First-principles data

Calculations on N_i near the a-SiO2/a-InGaZnO4 interface (1.8 Å into the amorphous InGaZnO4 from interface 2, bonded to 1 Ga + 2 O at charge +3, bonded to 1 In + 1 O + 1 Si + 1 Zn at charge -1) with TASK (remark: one site in one model; the glass itself may hold the carrier; includes a wider rearrangement of the stack; its depth differs with its charge; the same calculation in HSE06 missed its lab check) yield a transition level above valence band of amorphous InGaZnO4 (0/-1) of 2.44 eV.